{"compound": "a-InGaZnO4", "system": "O atom (bonded to 2 In and 1 Ga; to 2 In and 2 Ga without the defect; 3.30 Å from the defect) at an O vacancy holding two H (charge 0; as two H on metals; the missing O was bonded to 1 Ga and 3 Zn; nearest metals Zn at 1.7 Å, Zn at 1.9 Å, Zn at 2.5 Å, Ga at 3.1 Å and In at 3.4 Å)", "method": "LAK on r²SCAN geometries", "remark": "such values missed their lab check; a learned potential made the glass", "NQCC C_Q for ¹⁷O [MHz]": 4.22}
{"compound": "α-cristobalite SiO2(101) with 4.9 Cl per nm²", "system": "Mo(CO)6 adsorbed, 1.63 nm² cell", "method": "transition-state theory on HSE06-D3(BJ)//r²SCAN+rVV10", "remark": "not checked against measurements", "log10 of the molecular desorption rate constant in s⁻¹ at 150 °C": 11.8, "log10 of the molecular desorption rate constant in s⁻¹ at 250 °C": 12.8}
{"compound": "monoclinic hafnium oxide", "space_group": "P2_1/c", "system": "In_{Hf}–V_{O} center, charge -2, spin 1/2, on the O site with 3 Hf at a mean 2.08 Å, about C1 symmetry, nucleus: Hf with 7 O at 2.05 to 2.23 Å, 3.42 Å from the atom with the most spin", "method": "PBEsol on HSE06 geometries", "Voronoi atomic spin population ρ [electrons]": 0.018}